At the DFT-PBEsol level, ScInN2 in Pmmm (remark: doubtful) shows a direction-averaged optical dielectric constant of 9.732 and a n_avg (long-wavelength limit, mean over directions) of 3.120.

According to HSEsol, CrLi8 in I4/mmm (on the lattice of CrAu8) has an electronic DOS in a window of about ±0.2 eV centered on the Fermi energy of 0.267 states/eV per atom, a near-EF spin polarization of -14.25 % and a largest on-site spin moment of 4.419 μB.

According to N12, hexagonal close-packed Ru (+3% [0001] uniaxial strain) has an electronic DOS in a window of about ±0.2 eV centered on the Fermi energy of 0.874 states/eV per atom, an average Fermi velocity of 6.168 10⁵ m/s and a uniaxial stress (tension positive) of 16.46 GPa.

According to DFT (LDA), α-AlF₃ has a direction-averaged optical dielectric constant of 2.013, a n_avg (long-wavelength limit, mean over directions) of 1.419 and a birefringence Δn (ne − no) of 0.002. Measurements on AlF3 (R-3c) find a refractive index of 1.38 (average index).

At the HISS level, Zn₃Si in #25 (using the Cu₃Si cell parameters) shows a computed Eg of 0.0 eV.

According to TPSS, Cs₂TeF₄Cl₂ in #139 has a hole effective mass mh* harmonically averaged over directions of 2.870 m0.

At the DFT-PBEsol level, Si3C in P63mc (on the lattice of Ge3C) (remark: doubtful) shows a 300 K lattice-scattering resistivity in the basal plane of 53.26 micro-ohm cm, a c-axis resistivity due to electron-phonon scattering at room temperature of 128.3 micro-ohm cm, a total EPC strength λ of 0.321 and an electron mean free path λ (300 K) of 7.881 nm.

According to DFT-r2SCAN, In5Ga2Sb7 in I-4m2 has an a of 4.548 Å, a c lattice constant of 45.15 Å, a mass density of 5.569 g cm⁻³ and a nearest-neighbor distance averaged over all atoms of 2.771 Å.